r²SCAN gives c-Si a calculated E_g of 0.77 eV. In the lab, Si (Fd-3m) shows a band gap of 1.1 eV (bulk).